Computed values

Au2GeTe [R-3m] | DFT (r2SCAN) | field gradient Vzz (Au): 2.72 ×10²¹ V/m² | field gradient's asymmetry (Au): 0.00 | quadrupole coupling size (Au): 36.0 MHz | highest NQR line (Au): 18.0 MHz
triclinic SrWON₂ [P1, no. 1], F on the O site (F_O), site at 0.49 0.0 0.04, multiplicity 1, Wyckoff letter a | r2SCAN with HSE06 band edges (remark: further charges may be stable) | transition level below conduction band (+1/-1): 0.02 eV
orthorhombic BaPtAuAl₅ [Imm2, no. 44] | DFT (r2SCAN) | field gradient Vzz (Au): -2.27 ×10²¹ V/m² | field gradient's asymmetry (Au): 0.29 | quadrupole coupling size (Au): 30.0 MHz | highest NQR line (Au): 15.2 MHz
orthorhombic LaYCo₂ [Amm2, no. 38] | DFT (r2SCAN) | Curie Weiss temperature: 855 K
CrSnO4 [C2/m] | r2SCAN+U shifted to the HSE06 gap | direct absorption at 589 nm: 11 per μm
rhombohedral Sc₄PtZnGa₂ [R3̄m, no. 166] | DFT (r2SCAN) | field gradient Vzz (Pt): 7.34 ×10²¹ V/m² | field gradient's asymmetry (Pt): 0.00
Zr2OsPtSb2 [I-42d] | DFT (r2SCAN) | field gradient Vzz (Os): 1.11 ×10²¹ V/m² | field gradient's asymmetry (Os): 0.00
Cu2CdSnTe2Se2 [Fmm2] | r2SCAN+rVV10 | rms displacement at 298 K (Cu, a): 0.139 Å | rms displacement at 298 K (Cu, b): 0.145 Å | rms displacement at 298 K (Cu, c): 0.148 Å | rms displacement at 298 K (Cd, a): 0.138 Å | rms displacement at 298 K (Cd, b): 0.138 Å | rms displacement at 298 K (Cd, c): 0.138 Å
rhombohedral Ca₃BiRu₄O₁₄ [R3̄m, no. 166] | r2SCAN with spin–orbit coupling | magnetic anisotropy constant: -4.16 MJ/m³ | magnetic anisotropy energy: -1.7 meV per magnetic atom
hexagonal ZnTe [P6₃mc, no. 186] | r2SCAN with spin–orbit coupling | undoped Seebeck coefficient (c, 900 K): -573 μV/K
BaSrAuGe3 [Fmmm] | DFT (r2SCAN) | field gradient's asymmetry (Sr): 0.10
tetragonal Mg₄CoZn [I4/mcm, no. 140] | r2SCAN with spin–orbit coupling | magnetic anisotropy constant: -0.21 MJ/m³ | magnetic anisotropy energy: -0.15 meV per magnetic atom
tetragonal Fe₂AlSi [P4/mmm, no. 123] | DFT (r2SCAN) | colour CIELAB (a*): -3
orthorhombic YMg₄Ir [Pmma, no. 51], 193Ir Mössbauer spectroscopy | DFT (r2SCAN) | quadrupole splitting (Ir): -1.69 mm/s | field gradient Vzz (Ir): -10.6 ×10²¹ V/m² | field gradient's asymmetry (Ir): 0.47
Pbcn BiVO4(010) on P-3m1 BaMg2P2(0001) | r2SCAN+rVV10 with HSE06 band edges (remark: this method missed its lab check) | conduction offset (film less substrate): -1.15 eV
Sr2Zn4AlGe3 [P-4m2] | DFT (r2SCAN) | elastic constant (C12): 40.5 GPa